DFT results

compound  system  theory  remark  result
SiH3OC(CH3)(CHC(CH3)(O))(a) → acac(a) + SiH3(a) on CoSi (100) with Co/Si termination  acac: acetylacetonate  RPBE//rev-vdW-DF2  it probably has a faster way to split  energy of the activated complex relative to the reactant in the gas phase 0.08 eV
adsorbate-free CoSi2(111) cut to expose an intact Si-Co-Si sandwich layer  surface Co atom (bonded to 7 Si, and to Cl of the adsorbate; 0.5 Å below the adsorbate-free surface's top heavy atom) beside reacted InCl3 (split into Cl2In (on Co and Si) and Cl (on Co and Si)), adsorbed at a surface density of 0.91 × 10¹⁴ per cm²  r2SCAN on r2SCAN+rVV10 geometries  other products may be lower  ground-state partial charge on Co from Bader analysis -0.79 e; Bader charge of Co with the core hole (hole charge included) -0.55 e